Task: estimate the HSE06 on r2SCAN geometries result for an O atom (bonded to 3 In and 1 Ga; 2.68 Å from the defect) at interstitial H (charge -1; as H on metal; nearest metals In at 1.8 Å, In at 2.0 Å, Ga at 3.2 Å, In at 3.3 Å and Zn at 3.5 Å) in amorphous oxide with a metal composition of In:Ga:Zn = 10:1:1 (remark: such values missed their lab check; a learned potential made the glass; usually not the lowest form at this charge).
Answer: C_Q (e²qQ/h) of ¹⁷O 3.09 MHz

Task: estimate the r2SCAN meta-GGA result for an O atom (bonded to 1 In, 1 Ga and 2 Zn at 1.93 to 2.20 Å) in amorphous InGaZnO4 (cooled at 3 K/ps) (defect-free, quenched sample 2) (remark: such values missed their lab check; a learned potential made the glass).
Answer: C_Q (e²qQ/h) of ¹⁷O 2.04 MHz and asymmetry η_Q of the quadrupole coupling tensor 0.63

Q: What does r2SCAN meta-GGA give for an O atom (bonded to 2 In and 1 Ga; 1.76 Å from the defect) at interstitial H (charge -1; as a hydroxyl; nearest metals Ga at 2.4 Å, Ga at 2.5 Å, In at 2.7 Å, In at 2.7 Å and Ga at 2.7 Å) in a-InGaO (In:Ga = 1:1) (remark: such values missed their lab check; a learned potential made the glass; metals trap two of the electrons, and in HSE06 such forms are almost never as stable as charge +1; includes a lasting rearrangement of the glass)?
A: The C_Q (e²qQ/h) of ¹⁷O is 2.57 MHz and the asymmetry η_Q of the quadrupole coupling tensor is 0.42.

Q: What does r2SCAN meta-GGA give for an O atom (bonded to 4 Zn; 2.47 Å from the defect) at interstitial H (charge +1; as a hydroxyl; nearest metals Zn at 2.3 Å, Zn at 2.4 Å, Zn at 2.5 Å, Zn at 2.7 Å and Zn at 2.7 Å) in a-GaZnO (Ga:Zn = 1:5) (remark: such values missed their lab check; a learned potential made the glass; includes a lasting rearrangement of the glass)?
A: The C_Q (e²qQ/h) of ¹⁷O is -2.04 MHz and the asymmetry η_Q of the quadrupole coupling tensor is 0.86.